Computed values

When Mn2CaK3Cl9 (space group P-3m1) is calculated with r²SCAN+U+rVV10, the formation energy per atom is -2.09 eV/atom.
When AuTeCl (space group P21/c) is calculated with r²SCAN+rVV10, the formation energy per atom is -0.39 eV/atom.
We ran r²SCAN+U+rVV10 on SnMnGeCl6 (space group P-31c) and found that its formation energy per atom is -1.17 eV/atom.
When Sn2Pd4ScY (space group R-3m) is calculated with r²SCAN, the formation energy per atom is -0.89 eV/atom.
We ran r²SCAN on Rh13Fe3 (space group Amm2) and found that its formation energy per atom is -0.06 eV/atom.
We ran r²SCAN on TaPd12Sn3 (space group P4/mmm) and found that its formation energy per atom is -0.50 eV/atom.
We ran r²SCAN+rVV10 on C8H19N3O2SSn2 (space group P-1) and found that its formation energy per atom is -0.22 eV/atom.
When CuTlLi2Cl4 (space group Cmcm) is calculated with r²SCAN, the formation energy per atom is -1.44 eV/atom.
When Pt4IrFe3 (space group Pmma) is calculated with r²SCAN, the formation energy per atom is -0.24 eV/atom.
When La5Li5Si4N12 (space group P-4b2) is calculated with r²SCAN, the formation energy per atom is -1.39 eV/atom.
We ran r²SCAN on SnIn2Pt3 (space group Cmcm) and found that its formation energy per atom is -0.63 eV/atom.
When AuAg2Pd9 (space group P4/mmm) is calculated with r²SCAN, the formation energy per atom is -0.04 eV/atom.
We ran r²SCAN on Sc6Bi3As2Te (space group C2/m) and found that its formation energy per atom is -1.16 eV/atom.
When C24H22K2O12P4 (space group P-1) is calculated with r²SCAN+rVV10, the formation energy per atom is -0.68 eV/atom.
When Mg2Ca5 (space group R-3m) is calculated with r²SCAN, the formation energy per atom is -0.02 eV/atom.
We ran r²SCAN+rVV10 on La6Sb2AsTe3 (space group C2/m) and found that its formation energy per atom is -1.78 eV/atom.